Ag1 Cl3 K2 [Imm2, no. 44] | r2SCAN+rVV10 | total magnetic moment per atom: 0.00 μB/atom
Bi2 Mg1 Te5 Tl2 [P3m1, no. 156] | r2SCAN | total magnetic moment per atom: 0.00 μB/atom
Li2 Mo1 O3 [C2/m, no. 12] | r2SCAN+U | total magnetic moment per atom: 0.00 μB/atom
Ba3Pt2Sb2 [R-3m] | r2SCAN+rVV10 | total magnetic moment per atom: 0.00 μB/atom
Na2BaH3Br [I4mm] | r2SCAN | total magnetic moment per atom: 0.00 μB/atom
H1 Na1 O4 Rh2 [P-3m1, no. 164] | r2SCAN | total magnetic moment per atom: 0.00 μB/atom
Br2 Cu1 Rb1 [P4<sub>2</sub>/m, no. 84] | r2SCAN+rVV10 | total magnetic moment per atom: 0.00 μB/atom
Mg1 Sn1 Sr1 [Pnma, no. 62] | r2SCAN+rVV10 | total magnetic moment per atom: 0.00 μB/atom
thortveitite-type In<sub>2</sub>Si<sub>2</sub>O<sub>7</sub> | HSE06 | total magnetic moment per atom: 0.00 μB/atom
PaRu [Cmcm] | r2SCAN | total magnetic moment per atom: 0.00 μB/atom
Cd3 P2 S2 Sn1 [Pmc2<sub>1</sub>, no. 26] | r2SCAN+rVV10 | total magnetic moment per atom: 0.00 μB/atom
Cu1 Hf2 Sb3 [P-4m2, no. 115] | r2SCAN | total magnetic moment per atom: 0.00 μB/atom